Computed values

| formula | symmetry | theory | remark | net spin moment [μ_B/atom] |
|---|---|---|---|---|
| sodium thallide | Fd-3m | DFT (r2SCAN) | - | 0.00 |
| YSbO2I2 | Cm | optB86b-vdW | - | 0.00 |
| TiBiS2 | R-3m | DFT (r2SCAN) | - | 0.00 |
| Ga2Tl2Sr | I4/mmm | DFT (r2SCAN) | - | 0.00 |
| RhLi4 | I4/mmm | DFT (r2SCAN) | - | 0.00 |
| NaKTeO4 | Pmc2_1 | DFT (r2SCAN) | - | 0.00 |
| Be14UC8 | P-3m1 | DFT (r2SCAN) | the magnetic order is undecided | 0.00 |
| Sn2Sb2Te5 | P-3m1 | optB86b-vdW | - | 0.00 |
| InGaS | P-3m1 | r²SCAN+rVV10 | - | 0.00 |
| wurtzite-derived Mg2SbN3 | Cmc2_1 | hybrid DFT (HSE06) | - | 0.00 |
| GaInS3 | Cmc2_1 | HSE06+D3 | - | 0.00 |
| LiI3 | P42/m | DFT (r2SCAN) | - | 0.00 |
| Cs2Ag2TiS4 | P42/mcm | r²SCAN+rVV10 | - | 0.00 |
| MgZrIr2 | Fm-3m | DFT (r2SCAN) | - | 0.00 |
| Nb3AgS6 | P-62m | vdW-DF3-opt2 | - | 0.00 |
| SnBr2Cl4 | C222 | DFT-PBE | - | 0.00 |